DFT results

SrPb₂Te₂Se in C2, monoclinic | HSE12s (remark: doubtful: it includes the strain energy of another functional's geometry) | SrPb₂Te₃–SrPb₂Se₃ mixing energy (Immm endmembers as reference) 16.24 meV per atom